A defect pair of a substitutional fluorine impurity at the oxygen site and a substitutional nitrogen impurity at the oxygen site in zirconium(IV) silicate (ZrSiO4) in I41/amd, no. 141 (charge +1, spin 1/2, about Cs symmetry, nucleus: Zr with 6 O at 2.05 to 2.25 Å, 1 N at 2.30 Å and 1 F at 2.34 Å, 2.3 Å from the atom with the most spin) was studied in HSE06 (remark: the isotropic part is numerically unsure by about 3 MHz; the isotropic part lacks core polarization), where its A(⁹¹Zr) principal value (smallest in magnitude) equals 7.89 MHz, its intermediate-magnitude principal value of the ⁹¹Zr hyperfine tensor equals 8.11 MHz and its ⁹¹Zr principal hyperfine coupling constant of largest magnitude equals 9.72 MHz.